Calculated properties

Compound, Method, Result
Fe(110) coating on TaN-ended ε-TaN-type TaN(11−21), r²SCAN+rVV10, work of separation 3.51 J/m²; work of adhesion (at most twice the metal's surface energy) 3.51 J/m²; contact angle 76.3 degrees; spacing 1.99 Å
Fm-3m KF(100) on C2/c CaGa4O7(110), r²SCAN+rVV10, work of separation 0.925 J/m²; shortest distance across 1.87 Å; interface dipole -2.49 eV
NaF(100)/SrS(100) junction, r²SCAN+rVV10, work of separation 0.343 J/m²; shortest distance across 2.72 Å; interface dipole -0.941 eV
PtSeS/PdS2 bilayer, r²SCAN+rVV10, binding energy 16.1 meV/Å²; spacing 3.16 Å; interface dipole 0.193 eV